Simulation summary

| compound | space group | case | method | result |
|---|---|---|---|---|
| Mn2Rh3Ge | P-3m1 | (11-20) facet, 6.4 Å film | GGA-PBEsol | average nearest-neighbour interatomic distance 2.529 Å; distance between the top and bottom atomic planes of the slab 4.407 Å; shortest interatomic distance d_min 2.469 Å |
| SrMg4Y3 | P4/mmm | Li incorporated on the Mg sublattice (Li_Mg), 1 in 16 | r²SCAN | length of lattice vector a 5.527 Å; cell length c 7.757 Å; average bond length at the dopant site (14 nearest neighbors) 3.606 Å; ΔV/V (per-atom volumes) -0.119 % |